Simulation summary

Q: What does perturbation theory (r²SCAN) give for Tl2CaSe2 [R-3m] (temperature: 600, bands: hse06, carriers: electrons, doping: 19)?
A: The ion-clamped dielectric constant passed to AMSET is 7.5.

Task: estimate the r²SCAN, from the Fermi surface result for ZrTi2 [C2/m].
Answer: average Drude plasma frequency 3.48 eV

Q: What does HSE06 give for Li$_2$Ca(O$_2$)$_2$ [C2/m]?
A: The calculated band gap is 4.19 eV.

Q: What does r2SCAN give for aluminum orthoniobate (AlNbO$_4$) [I4$_1$md]?
A: The calculated min. direct gap is 2.58 eV.

Task: estimate the r2SCAN result for ScZr$_3$C$_3$O [P4/mmm].
Answer: net spin moment 0.00 Bohr magnetons per atom

Task: estimate the r2SCAN result for Al$_3$Ti$_4$Ta$_2$NbO$_{20}$ [Cm].
Answer: atomic volume 10.4 Å³ per atom

Task: estimate the HSE06 result for RbZnIn2P3 [Ama2].
Answer: calculated band gap 1.14 eV

Q: What does r2SCAN give for ZnBe$_4$S$_5$ [I$\bar{4}$] (temperature: 300)?
A: The maximum directional lattice thermal conductivity at 300 K from the Boltzmann transport equation with r2SCAN is 29.50 W/m-K, the isotopically pure average lattice thermal conductivity at 300 K (r2SCAN, BTE) is 30.55 W/m-K, the 4ph scattering rate Γ$_{4ph}$ normalised by the total rate for heat-carrying modes at 300 K (BTE with r2SCAN force constants) is 3.9 %, the phonon mean-free-path at a normalised accumulated thermal conductivity of 0.5 at 300 K (Peierls–Boltzmann equation, r²SCAN) is 349.6 nm, the lattice thermal conductivity κ$_a$ at 300 K from r2SCAN BTE calculations is 29.37 W/m-K and the component of the lattice thermal conductivity tensor along b at 300 K (DFT-r2SCAN, BTE) is 29.37 W/m-K.